Simulation summary

Calculations on TiBiScRuO₆ (R3) with PBEsol yield an energy of mixing from TiBiSc2O6 and TiBiRu2O6 in the R3 structure of -8.152 meV/atom.